Computed values

According to HSE06, a CoSr<sub>2</sub>SbO<sub>6</sub>(111) slab (C2/m, monoclinic) (terminated by 2 O, with O beneath, from the bulk band edges) has an EA of 4.46 eV.